{"compound": "orthorhombic BaNi₂Cu₃", "space_group": "Cmcm, No. 63", "system": "Pd(Ni) center, 1 in 8", "method": "vdW-DF-cx", "remark": "doubtful: it includes the strain energy of another functional's geometry", "substitution energy [eV]": -0.49}
{"compound": "beta-W-type Nb₃In", "system": "Zr(Nb) center, 1 in 24", "method": "HSE", "remark": "doubtful: it includes the strain energy of another functional's geometry", "substitution energy [eV]": -0.35}
{"compound": "trigonal Nb₃TiC₂Ge₂", "space_group": "P3m1, No. 156", "system": "vanadium atom occupying a Ti lattice site, 1 in 4", "method": "r2SCAN+SOC", "remark": "doubtful: it includes the strain energy of another functional's geometry", "substitution energy [eV]": 0.84}
{"compound": "trigonal Mn₂Rh₃Sb", "space_group": "P3̄m1, No. 164", "system": "Cu(Mn) center, 1 in 12", "method": "DFT-LDA", "remark": "doubtful: it includes the strain energy of another functional's geometry", "substitution energy [eV]": -0.63}
{"compound": "monoclinic CdZn₃O₄", "space_group": "P2₁, No. 4", "system": "As(O) center (site 1 of 4), 1 in 16", "method": "HSE", "remark": "doubtful: it includes the strain energy of another functional's geometry", "substitution energy [eV]": 5.41}
{"compound": "monoclinic Sc₆InAl₅", "space_group": "C2/m, No. 12", "system": "Cd(Al) center (site 3 of 3), 1 in 10", "method": "SevenNet-0 (machine-learned potential)", "substitution energy [eV]": 0.40}
{"compound": "rhombohedral BiInMn₂O₆", "space_group": "R3, No. 146", "system": "Fe(Mn) center (site 1 of 2), 1 in 8", "method": "r2SCAN+rVV10", "remark": "doubtful: it includes the strain energy of another functional's geometry", "substitution energy [eV]": 1.62}
{"compound": "tetragonal Cs₂MoOBr₅", "space_group": "I4mm, No. 107", "system": "N(O) center, 1 in 4", "method": "GGA-PBEsol", "substitution energy [eV]": 3.07}
{"compound": "orthorhombic lithium metasilicate", "space_group": "Cmc2₁, No. 36", "system": "Ge(Si) center, 1 in 6", "method": "GGA-PBEsol", "substitution energy [eV]": 3.52}
{"compound": "wurtzite cadmium selenide", "space_group": "P6₃mc, No. 186", "system": "Re(Cd) center, 1 in 18", "method": "PET-OMAD-S (machine-learned potential)", "substitution energy [eV]": 4.75}
{"compound": "chalcopyrite copper gallium diselenide", "system": "Nb(Ga) center, 1 in 10", "method": "GGA-PBEsol", "substitution energy [eV]": 1.41}
{"compound": "monoclinic Ga₅Al₃P₈", "space_group": "Cm, No. 8", "system": "Ge(P) center (site 4 of 8), 1 in 16", "method": "GGA-PBEsol", "substitution energy [eV]": 1.74}